Formula  Space group  Case  Theory  Remark  Result
clean Si(111)-2×2 with adatoms  -  band of the antisymmetric Ge-H stretch of GeH3 bonded to Si (2 modes per cell) at the reacting site after the step GeH4(g) → GeH3* + H* (at an adatom and the nearest rest atom (bare Si and bare Si)), lateral cell size 1.5 nm²  DFT (PBEsol)  the product may have lower forms  bond length averaged over the stretching bonds 1.537 Å
amorphous indium gallium zinc oxide with an atomic ratio of In:Ga:Zn = 2:2:1  -  O atom (of a hydroxyl; neighbours Ga at 2.08 Å (which has 5 O), In at 2.23 Å (6 O), In at 2.33 Å (5 O); H at 0.973 Å; 0.97 Å from the defect) at interstitial H (charge +1; as a hydroxyl; nearest metals Ga at 2.5 Å, In at 2.7 Å, Ga at 2.8 Å, Zn at 2.8 Å and In at 2.9 Å)  r2SCAN ΔSCF  a learned potential made the glass; without the cell's charged background, about 0.2 eV higher per unit of positive charge  O 1s core-level binding energy shift relative to the O average in the defect-free film 1.61 eV
elementary step MoO(OH)Br$_2$(ads) + H(ads) → MoOBr$_2$(ads) + H$_2$O(ads) on the Si-terminated (110) surface of Mo$_3$Si  -  -  r2SCAN+rVV10//rev-vdW-DF2  this method puts whole depositions too far uphill  reaction energy at infinite separation of the adsorbed species 0.31 eV
InGaZnO$_4$ in the amorphous phase  -  O atom (bonded to 1 Ga and 3 Zn; 2.48 Å from the defect) at an O vacancy holding two H (charge 0; as two H on metals; the missing O was bonded to 3 In and 1 Ga; nearest metals Ga at 1.7 Å, In at 2.1 Å, In at 2.3 Å, In at 2.6 Å and Zn at 3.4 Å)  HSE06 on r2SCAN geometries  such values missed their lab check; a learned potential made the glass  ¹⁷O QCC (C_Q) -3.88 MHz
α-cristobalite SiO$_2$(101) with 4.9 single Si-OH groups per nm²  -  reaction O-SiMe3* + N2O → O-SiMe2(OMe)* + N2 (oxidant's insertion; following O-H* + SiMe3(NMe2) → O-SiMe3* + HNMe2; the grafted Si is bonded to one O of the surface), 1.63 nm² slab cell  ωB97M-V//r2SCAN+rVV10 with a CCSD(T) cluster correction  not checked against measurements  barrier height referenced to the adsorbed state 2.77 eV; apparent activation energy (TS relative to the separated reactants) 2.44 eV; reverse reaction barrier relative to the adsorbed product state 6.23 eV; energetic span of the reaction path, desorption included (largest rise from any state to a later one) 2.77 eV
elementary step cyclo[C(CH$_2$CH$_3$)(SiCl)CHCHCHCH]* → C5H4Et* + SiCl* on the NiSi(111) surface terminated by both nickel and silicon  -  -  harmonic transition-state theory on RPBE//rev-vdW-DF2  the surface itself rearranges  log10 k$_{fwd}$ (s⁻¹) at 200 °C 6.5; log10 k$_{fwd}$ (s⁻¹) at 300 °C 7.7; log10 k$_{fwd}$ (s⁻¹) at 400 °C 8.6
monoclinic (P21/c) phase of ZrO$_2$ doped with Si at 6.25% of cation sites in a planar arrangement filling adjacent cation layers in sequence, perpendicular to the polar phase's c axis  -  unstrained Zr$_{30}$Si$_2$O$_{64}$ supercell  DFT (PBEsol)  not checked against measurements; the monoclinic phase is strongly distorted  smallest pseudocubic lattice constant 5.109 Å; middle pseudocubic lattice parameter 5.165 Å; longest pseudocubic lattice parameter 5.347 Å
Σ57 STGB with boundary plane (558) and tilt axis [1-10] in bcc tungsten  -  -  RPBE  not checked against measurements  work of separation of the interface 4.75 J/m^2
baddeleyite-type HfO$_2$  -  Ni dopant on a Hf site (Ni$_{Hf}$), spin state with total moment 2 μB for defect charge 0 and 1 μB for defect charge -1  DFT (r2SCAN)  the spin is unsure; such energies were too low in their lab check  vertical transition energy for radiative electron capture, initial charge state 0 3.20 eV
Al2Ti  Cmmm  0.2 at.% excess Ti, with the a axis shorter than b  PBEsol + dilute-defect thermodynamics  the same calculation in r2SCAN missed its lab check on diffusion in compounds  total effective barrier to diffusion via V_Al in the a direction at 300 °C, formation and migration included 2.42 eV; total effective barrier to diffusion via V_Ti in the a direction at 300 °C, formation and migration included 4.54 eV; effective activation energy for diffusion along a via the Al antisite-vacancy pair at 300 °C (formation + migration) 6.57 eV; effective activation energy for diffusion along a via the Ti antisite-vacancy pair at 300 °C (formation + migration) 2.48 eV; apparent activation energy of a-axis diffusion by the Al interstitial mechanism at 300 °C, including defect formation and migration 4.34 eV
monoclinic (P21/c) ZrO2 with La on 6.25% of the cation sites, Ge on 3.12% of the cation sites and compensating vacancies on 1.56% of the O sites  -  stress-free, one quasi-random Zr29La2GeO63 cell  r2SCAN+rVV10  -  density (ρ) 5.811 g/cm3; effective infrared-active mode frequency 329 cm-1
the reaction CH3CH2C* → CH3CHC* + H* on Al-terminated RuAl(100)  -  -  harmonic transition-state theory on rev-vdW-DF2  this method missed its lab check on barriers  log10 k$_{fwd}$ (s⁻¹) at 200 °C 7.9; log10 k$_{fwd}$ (s⁻¹) at 300 °C 8.8; log10 k$_{fwd}$ (s⁻¹) at 400 °C 9.4; log10 of the site-normalized backward rate constant in s⁻¹ at unit coverages, 300 °C 8.4